First-principles data

TiNb3Co2Si4 (C2) was studied in DFT (r2SCAN), where its average distance from the Ti site to its 15 nearest neighbors equals 2.900 Å.